crystal & space group & functional & result \\
\hline
LaScSn & P4/nmm & r²SCAN & electrons per atom (filled shells, Sn 5s) 1.4; band centre from the Fermi level (filled shells, Sn 5s) -7.47 eV; electrons per atom (filled shells, Sn 5p) 3.3; band centre from the Fermi level (filled shells, Sn 5p) -2.08 eV \\
Na3LaPu2Te6 & C2/m & r2SCAN+rVV10 & electrons per atom (filled shells, Te 5s) 1.7; band centre from the valence band top (filled shells, Te 5s) -10.55 eV; electrons per atom (filled shells, Te 5p) 4.6; band centre from the valence band top (filled shells, Te 5p) -2.14 eV \\
LiBaAsF6 & P312 & r²SCAN & electrons per atom (filled shells, F 2p) 5.7; band centre from the valence band top (filled shells, F 2p) -3.66 eV \\
La2NCl & R-3m & r²SCAN & electrons per atom (filled shells, La 5d) 1.8; band centre from the Fermi level (filled shells, La 5d) -2.54 eV; electrons per atom (filled shells, La 4f) 0.2; band centre from the Fermi level (filled shells, La 4f) -2.45 eV; electrons per atom (filled shells, N 2p) 3.9; band centre from the Fermi level (filled shells, N 2p) -3.50 eV \\
Zr3CoIr & C2/m & r²SCAN & electrons per atom (filled shells, Zr 4d) 3.1; band centre from the Fermi level (filled shells, Zr 4d) -2.13 eV; electrons per atom (filled shells, Co 3d) 7.9; band centre from the Fermi level (filled shells, Co 3d) -2.05 eV; electrons per atom (filled shells, Ir 5d) 7.9; band centre from the Fermi level (filled shells, Ir 5d) -3.37 eV \\
C9H16N2O3 & P-1 & r2SCAN+rVV10 & electrons per atom (filled shells, N 2p) 3.2; band centre from the valence band top (filled shells, N 2p) -4.66 eV \\
Tb3Au3Ga8 & Immm & r²SCAN & electrons per atom (filled shells, Tb 5d) 2.2; band centre from the Fermi level (filled shells, Tb 5d) -3.10 eV; electrons per atom (filled shells, Au 5d) 9.5; band centre from the Fermi level (filled shells, Au 5d) -5.64 eV; electrons per atom (filled shells, Ga 4s) 1.0; band centre from the Fermi level (filled shells, Ga 4s) -7.52 eV \\
ZrCu5 & F-43m & r²SCAN & electrons per atom (filled shells, Zr 4d) 3.3; band centre from the Fermi level (filled shells, Zr 4d) -2.78 eV; electrons per atom (filled shells, Cu 3d) 9.7; band centre from the Fermi level (filled shells, Cu 3d) -3.31 eV \\
TaRhPdPt & I-4m2 & r²SCAN & electrons per atom (filled shells, Ta 5d) 3.7; band centre from the Fermi level (filled shells, Ta 5d) -3.23 eV; electrons per atom (filled shells, Rh 4d) 8.3; band centre from the Fermi level (filled shells, Rh 4d) -2.60 eV; electrons per atom (filled shells, Pd 4d) 9.2; band centre from the Fermi level (filled shells, Pd 4d) -3.47 eV \\
columbite-type NiNb2O6 & - & r2SCAN+U & electrons per atom (filled shells, Ni 3d) 8.2; band centre from the valence band top (filled shells, Ni 3d) -2.31 eV; electrons per atom (filled shells, Nb 4d) 2.5; band centre from the valence band top (filled shells, Nb 4d) -3.89 eV; electrons per atom (filled shells, O 2p) 4.9; band centre from the valence band top (filled shells, O 2p) -2.72 eV \\
PrCoGa & Pnma & r²SCAN & electrons per atom (filled shells, Ga 4p) 2.3; band centre from the Fermi level (filled shells, Ga 4p) -2.13 eV \\
MnFePtAl & F-43m & r²SCAN & electrons per atom (filled shells, Al 3p) 2.6; band centre from the Fermi level (filled shells, Al 3p) -3.93 eV \\